- AgRu2(P2O7)2 [P-1], (001) surface, ending in half a plane of AgRu over O: r2SCAN meta-GGA surface energy γ 1.27 J/m^2
- UOSe [P4/nmm, No. 129], (103)-oriented surface, Se-terminated, with U beneath: r2SCAN meta-GGA average surface stress (f_xx + f_yy)/2 (positive in tension) 1.2 N/m
- orthorhombic NaBF₄, (010)-oriented surface, terminated by 2 F, with NaB beneath, from the bulk band edges: r2SCAN meta-GGA EA 0.80 eV
- Ba₂MnTeO₆ [Fm3̄m, No. 225], (110)-oriented surface, terminated by 2 O, with Ba₂MnTeO₂ beneath, from the bulk band edges: HSE06 hybrid DFT E_vac − E_VBM 5.76 eV
- AgInSeS [I4̄2d, No. 122], random-alloy phase: HSE06 hybrid DFT calculated fundamental gap including spin–orbit effects 1.18 eV, calculated bowing parameter b of the energy gap 0.00 eV
- Bi₃SbO₇ [P1̄, No. 2], O monovacancy (V_O), 2i site at (0.47, 0.38, 0.18), under the growth conditions most favorable for the defect: r2SCAN with HSE06 band edges (remark: further charges may be stable) formation energy at the VBM for charge state +2 -2.96 eV, formation energy at the VBM for charge state +1 -0.70 eV, formation energy at the VBM for charge state 0 1.26 eV
- (H₃O)₂ZrF₆ [C2/c, No. 15], (112̄)-oriented surface, F-terminated, with F, H and F beneath, from the bulk band edges: HSE06 hybrid DFT E_vac − E_VBM 10.83 eV
- CaAg₂O₄ [I4₁/a, No. 88], O monovacancy (V_O): DD-RSH-CAM ε(2+/+) − E_v 0.63 eV, E_c − ε(2+/+) 2.34 eV, ε(+/0) − E_v 1.85 eV, E_c − ε(+/0) 1.12 eV, ε(0/−) − E_v 2.17 eV, E_c − ε(0/−) 0.79 eV
- Sc₂Mo₃O₁₂ [Pbcn, No. 60], (010)-oriented surface, terminated by 4 O, with Mo and 2 Mo beneath, from the bulk band edges: r2SCAN meta-GGA EA 5.76 eV
- LiSbS2 [R-3], (10-11) surface, ending in Sb over S: r2SCAN meta-GGA average surface stress (f_xx + f_yy)/2 (positive in tension) 0.0 N/m
- ScMnAl [Imma, No. 74], neutral Sc monovacancy (V_Sc), Sc-rich chemical potentials: r2SCAN meta-GGA E_form 3.07 eV
- Sr₆SeS₅ [C2/m, No. 12], S interstitial (Sᵢ), at the defect's most favorable μ limit: r2SCAN+rVV10 with HSE06 band edges formation energy at the VBM for charge state +2 1.29 eV, formation energy at the VBM for charge state +1 1.26 eV, formation energy at the VBM for charge state 0 1.59 eV, formation energy at the VBM for charge state -1 5.23 eV, formation energy at the VBM for charge state -2 7.98 eV
- Al₂IrO₆ [P4₂/mnm, No. 136], (001)-oriented surface, AlO₂-terminated, with IrO₂ beneath: r2SCAN meta-GGA surface energy γ 2.08 J/m^2
- BaLa2ZnO5 [I4/mcm], (112) surface, ending in half a plane of Zn2O2 over O: r2SCAN meta-GGA calculated energy gap at the surface 3.59 eV
- GeAt₄O₁₂ [P1̄, No. 2], H interstitial defect (Hᵢ): HSE06 hybrid DFT ε(+/−) − E_v 2.35 eV, E_c − ε(+/−) 0.96 eV
- Ba3Pt2O7 [Cc], (130) surface, ending in Ba5O (out of Ba6O) over 4 O: r2SCAN meta-GGA E_vac − E_F 3.47 eV
- Bi₅Ga₃Cl₁₂ [R3̄c, No. 167], (0001)-oriented surface, Bi-terminated, with 3 Cl beneath, from the bulk band edges: HSE06 hybrid DFT E_vac − E_VBM 6.79 eV
- CeNi₂Al₃ [P6/mmm, No. 191], (101̄1)-oriented surface, CeAl₂-terminated, with Ni beneath: r2SCAN meta-GGA E_vac − E_F 3.52 eV
- SrV₃O₇ [Pmmn, No. 59], neutral Sr monovacancy (v_Sr), Sr-rich chemical potentials: r2SCAN+U E_form 7.14 eV
- chalcopyrite AgAlTe₂, I at the Te position (I_Te): r2SCAN+rVV10 with HSE06 band edges ε(+/0) − E_v 1.57 eV, E_c − ε(+/0) 0.54 eV, ε(0/−) − E_v 1.78 eV, E_c − ε(0/−) 0.33 eV
- KGdS₂ [R3̄m, No. 166], (101̄4)-oriented surface, S-terminated, with KGd beneath, from the bulk band edges: HSE06 hybrid DFT E_vac − E_VBM 5.43 eV
- In₂HfI₄Cl₂ [C2/m, No. 12]: HSE06 hybrid DFT calculated monolayer band gap 2.67 eV
- baddeleyite (ZrO₂), La–Ti complex (La_Zr–Ti_Zr): HSE06 hybrid DFT (remark: shallow levels aren't counted) lowest charge at which the defect is stable -2 e
- GaNbO4 [C2/m], interstitial O, in the growth that favours it most: r2SCAN with HSE06 band edges formation energy at the VBM for charge state +2 -0.26 eV, formation energy at the VBM for charge state +1 0.65 eV, formation energy at the VBM for charge state 0 2.47 eV, formation energy at the VBM for charge state -1 5.48 eV, formation energy at the VBM for charge state -2 8.22 eV